Computed values

* Mo(110) (clean surface), MoOCl4 adsorbed on a full inhibitor layer of ethanol (bound by EtOH → C2H5O* + ½ H2; 5.9 per nm²), less one molecule per cell,, in-plane cell area 1.54 nm²: transition-state theory on r2SCAN+rVV10 (remark: not checked against measurements; the adsorbed precursor is ionized, so this holds only at about one per cell; the reference layer relaxed to a lower form; with estimated vibrations) Arrhenius parameter E_a of molecular desorption at 400 °C 2.82 eV, log10 of the pre-exponential for desorption of the adsorbed molecule without reaction, in s⁻¹, at 400 °C 16.6, log10 of the first-order rate constant for molecular desorption in s⁻¹ at 250 °C -10.6, log10 of the first-order rate constant for molecular desorption in s⁻¹ at 400 °C -4.5, log10 of the first-order rate constant for molecular desorption in s⁻¹ at 550 °C -0.7